Simulation summary

We ran rev-vdW-DF2 on Co(CH2CHCH) adsorbed on CoAl(110) exposing both Al and Co atoms and found that its longest carbon-carbon bond length in the adsorbate is 1.46 Å.
We ran rev-vdW-DF2 on cyclo[CH(SiI)CHCHCHCH] bound to the Si termination of MnP-type RhSi(011) (indexed with b < a < c) and found that its longest carbon-carbon bond length in the adsorbate is 1.58 Å.
When CH3C(CH2)CH3 adspecies on the Si termination of Mo3Si(110) is calculated with rev-vdW-DF2, the longest carbon-carbon bond length in the adsorbate is 1.50 Å.
When cyclo-CH(CH3)CH2CH2CH2CH2 adsorbed on Ru(0001) is calculated with rev-vdW-DF2, the longest carbon-carbon bond length in the adsorbate is 1.55 Å and the intramolecular C–H bond length of the adsorbed species is 1.14 Å.
We ran rev-vdW-DF2 on cyclic CH(CH2CH3)CH2CH2CH2CH2 adsorbed on Si-terminated NiSi2(111) and found that its longest carbon-carbon bond length in the adsorbate is 1.55 Å.
When Rh(hfac)(CO)2 adsorbed on Rh(111) (hfac: hexafluoroacetylacetonate) is calculated with rev-vdW-DF2, the longest carbon-carbon bond length in the adsorbate is 1.54 Å and the largest C-F bond length inside the adsorbate is 1.36 Å.
When Cu(cyclo[CCHCHCHCH])(P(CH3)3) adsorbed on Al-terminated θ-CuAl2(001) is calculated with rev-vdW-DF2 (remark: some starts fell apart, so it may be short-lived), the longest carbon-carbon bond length in the adsorbate is 1.49 Å.
When cyclo[CH(SiCl2)CHCHCHCH] adsorbed on Si-terminated ZrSi2(021) (axes c < a < b) is calculated with rev-vdW-DF2, the longest carbon-carbon bond length in the adsorbate is 1.55 Å.
When TaCp(NH)(CO)2 adsorbed on N-terminated ε-TaN(10-11) is calculated with rev-vdW-DF2 (remark: some starts fell apart, so it may be short-lived), the longest carbon-carbon bond length in the adsorbate is 1.43 Å, the largest C-O bond length inside the adsorbate is 1.42 Å and the intramolecular Ta–N bond length of the adsorbed species is 2.14 Å.
We ran rev-vdW-DF2 on cyclo-CH2CH2CH2CH2CH2 adsorbed on Mo(110) and found that its longest carbon-carbon bond length in the adsorbate is 1.55 Å.
We ran rev-vdW-DF2 on SiH3OC(CH3)(CHC(CH3)(O)) adsorbed on Ru/Si-terminated CsCl-type RuSi(110) (remark: a lower, chelated state may have been missed) and found that its longest carbon-carbon bond length in the adsorbate is 1.52 Å, its largest C-O bond length inside the adsorbate is 1.44 Å, its intramolecular O–Si bond length of the adsorbed species is 1.72 Å and its largest Si-H bond length inside the adsorbate is 1.85 Å.
When Hf(N(CH3)2)Cp adsorbed on Si-terminated HfSi(210) (axes b < c < a) is calculated with rev-vdW-DF2, the longest carbon-carbon bond length in the adsorbate is 1.43 Å.
When CH3CH2CH2CH3 adspecies on the Al termination of RuAl(100) is calculated with rev-vdW-DF2, the longest carbon-carbon bond length in the adsorbate is 1.53 Å.
We ran rev-vdW-DF2 on Si(CH3)3(N(C(CH3)(NCH(CH3)2))(CH(CH3)2)) adsorbed on Co(0001) and found that its longest carbon-carbon bond length in the adsorbate is 1.53 Å, its largest C-N bond length inside the adsorbate is 1.48 Å, its intramolecular N–Si bond length of the adsorbed species is 1.80 Å and its largest Si-C bond length inside the adsorbate is 1.89 Å.
We ran rev-vdW-DF2 on Ni(iPr-amd)2 adsorbed on Al/Ni-terminated NiAl(110) precovered with 7.3 CH3 per nm² (1.64 nm² cell, iPr-amd: N,N'-diisopropylacetamidinate) and found that its longest carbon-carbon bond length in the adsorbate is 1.54 Å, its largest Ni-N bond length inside the adsorbate is 1.95 Å, its largest C-N bond length inside the adsorbate is 1.46 Å and its intramolecular Ni–C bond length of the adsorbed species is 2.36 Å.